Simulation summary

According to DFT-r2SCAN, TiMoCN (P4mm, No. 99) (on the lattice of TiNbCN) has a calculated band-gap energy of 0.0 eV.
According to vdW-DF-cx, NaLiSe (P4/nmm, No. 129) has a lowest Γ-point phonon frequency excluding acoustic modes (imaginary reported as negative) of 104.0 cm^-1.